When TiAl3-type Pd3In (space group I4/mmm) is calculated with PET-OMAD-S (machine-learned potential) (remark: without LO-TO splitting), the maximum zone-center phonon frequency (no LO-TO splitting) is 202 cm^-1.